Computed values

## Ti₂GaN in P6₃/mmc, hexagonal
r²SCAN results
resistivity at 300 K (a): 21 μΩ cm
resistivity at 300 K (c): 24 μΩ cm